Simulation summary

## IrNi8Ta2 (No. 12)
HSE06 results
remark: doubtful: the average over energy may be far from the value at the Fermi level itself, and can even change the other way
density of states within about 0.4 eV of the Fermi energy: 0.562 states/eV per atom

## Ga2NbV2 (No. 12)
PBEsol results
density of states within about 0.4 eV of the Fermi energy: 0.680 states/eV per atom

## Ti4NbAl11 (P4mm), neutral Al vacancy (site 4 of 7), 64-atom cell, from the pure elements
PET-MAD-S 1.6 (machine-learned potential) results
formation energy E_f: 2.13 eV

## HfZn3Zr12 (No. 123), neutral interstitial C, 32-atom cell
PBEsol results
density of states within about 0.4 eV of the Fermi energy: 0.985 states/eV per atom

## ScSe2, Ti at the Sc position in a sheet, 1 in 12
r2SCAN+D3(BJ) results
total magnetization of the cell: 1 μ_B
highest spin moment of any atom: 0.330 μ_B

## MoN3Y (No. 26)
PBEsol results
lowest q = 0 optical phonon frequency ν_opt (minus sign if imaginary): 99.17 cm^-1

## CoPSe (cobalt phosphoselenide) (No. 29), As at the P position, 1 in 8
r²SCAN results
lattice parameter a: 5.598 Å
b: 5.633 Å
length of lattice vector c: 5.588 Å
average distance from the impurity site to the 4 nearest atoms: 2.334 Å
atomic volume change ΔΩ/Ω0: 1.098 %

## Al2GaPSb2 (100) (No. 44), 10.5 Å film
LDA results
remark: doubtful: it includes the strain energy of another functional's geometry
surface energy per unit area: 0.70 J/m2

## HfZr3STe7 (P3m1), neutral Zr-on-Te antisite (site 4 of 7), 48-atom cell, from the pure elements
optB88-vdW results
remark: doubtful: it includes the strain energy of another functional's geometry
formation energy E_f: 3.03 eV

## BaI6K2Sn (No. 146), Cs at the K position (site 1 of 2), 1 in 6
MACE-MPA-0 (machine-learned potential) results
substitution energy: -0.12 eV

## N4NbTa2V (No. 187), C at the N position (next to 3 Ta and 3 V), 1 in 16
HSE06 results
calculated E_gap (HOMO-LUMO): 0.000 eV

## Fe5Pt4 (No. 139)
MS-B86bl results
calculated band-gap energy: 0.00 eV

## NiO5Ti2 (001) (No. 63), 4.9 Å film
EV93 results
highest spin moment of any atom: 1.596 μ_B

## GaMnPd2, (100) film, about 8 Å thick ({110} on the underlying tetragonal axes)
PBEsol results
remark: doubtful
density of states within about 0.2 eV of the Fermi energy: 0.555 states/eV per atom
spin polarization near EF: -7.07 %

## GaInSb2 (No. 6), neutral In vacancy (site 3 of 3), 24-atom cell, from the pure elements
r²SCAN results
remark: doubtful
formation energy E_f: 2.37 eV

## CdHK2Sb (010) (No. 11), 9.6 Å film
HSEsol results
electron affinity (EA): 1.80 eV

## Ge3N8SiSn2 (No. 44)
HSE06 results
calculated largest Eg near the Fermi energy: 2.291 eV
calculated E_gap (HOMO-LUMO): 2.291 eV

## Ba4BrHN2 (11-20) (No. 166), 8.0 Å film
r²SCAN results
surface energy per unit area: 0.38 J/m2

## Mo3S5Se5Ta2 (No. 1), Cr at the Mo position (next to 4 S and 2 Se), 1 in 6
HSE06 results
remark: doubtful: it includes the strain energy of another functional's geometry
substitution energy: 2.00 eV

## Ir2ZnZr (110) (No. 225), 6.6 Å film
r2SCAN-L results
remark: doubtful: it includes the strain energy of another functional's geometry
surface energy per unit area: 1.90 J/m2

## Co2FeMnNi4 (No. 115), Li at the Mn position, 1 in 4
r²SCAN results
substitution energy: 1.03 eV

## BNTi2 (No. 63)
r²SCAN results
lattice parameter a: 3.136 Å
b: 17.11 Å
length of lattice vector c: 3.010 Å
ρ: 4.959 g/cm³
avg. NN distance rNN: 1.954 Å
minimum distance between any two atoms: 1.782 Å

## Cd2Nb2O7 (cadmium pyroniobate) (No. 12)
PBEsol results
formation energy per atom: -2.15 eV per atom

## CdHgTe2 (001) (No. 62), 12.1 Å film
PET-OMAD-S (machine-learned potential) results
surface energy per unit area: 0.26 J/m2